Computed values

Within GGA-PBEsol, Cr5Al8 [R3m] is found to have a D(E) averaged from about 0.4 eV below to about 0.4 eV above EF of 0.841 states/eV per atom, a spin polarization near the Fermi level of 0.09 % and a maximum local spin moment of 0.811 Bohr magnetons. Within GAM, Cu substituting for Rh in Sr3Rh4Bi4 [I-42m] (1 in 12) is found to have a D(E) averaged from about 0.4 eV below to about 0.4 eV above EF of 0.772 states/eV per atom, a spin polarization near the Fermi level of 1.93 %, a total spin moment per cell of 2.38 Bohr magnetons and a maximum local spin moment of 0.177 Bohr magnetons. La2Fe4AsPN2 [Amm2] was studied in DFT-LDA, where its net magnetic moment μ equals 0.83 Bohr magnetons per atom. Within r²SCAN, Rb substituting for Ba in tetragonal BaTiO3 [P4mm] (1 in 8) (remark: doubtful: two programs disagree under PBEsol) is found to have a ΔE_sub of 5.05 eV. The point defect Sb_{Zn} (site 4 of 5) in magnesium mercury zinc sulfide MgHg2Zn5S8 [P3m1] (sublattice concentration 1/15) was studied in TM (remark: doubtful: it includes the strain energy of another functional's geometry), where its ΔE_sub equals 2.86 eV. Within r²SCAN, the neutral point defect V_{In} (site 2 of 5) in AlIn5N3As3 [Cm] (36-site supercell) is found to have a largest atomic shift in the host crystal of 0.697 Å. Sr5Tl3 [Fmmm] was studied in BEEF-vdW, where its D(E) averaged from about 0.4 eV below to about 0.4 eV above EF equals 1.125 states/eV per atom. The neutral point defect V_{In} in scandium indium gallium nitride Sc4InGaN2 [P-6m2] (32-atom cell, chemical potentials of the pure elements) was studied in GGA-PBEsol (remark: doubtful), where its formation energy E_f equals 2.07 eV. Within HSE, Ba substituting for Sr (15-fold site) in Sr2GeO4 [Ama2] (1 in 8) is found to have a cell length a of 7.873 Å, a b-axis lattice constant of 9.650 Å, a lattice parameter c of 5.855 Å, an average distance from the dopant atom to the nearest neighboring atom of 2.537 Å and a ΔV_atom/V_atom of 1.882 %. Within HSE, SnAu2InBi intermetallic [P3m1] is found to have a computed band gap Eg of 0.00 eV. Within HISS, MgCa2PAs [Cmc2_1] is found to have a computed smallest valence-to-conduction band gap at the same k-point of 2.592 eV. The point defect Bi_{In} (site 1 of 6) in AgIn6Au5Sn3 intermetallic [P1] (sublattice concentration 1/12) was studied in mBEEF, where its D(E) averaged from about 0.4 eV below to about 0.4 eV above EF equals 0.336 states/eV per atom.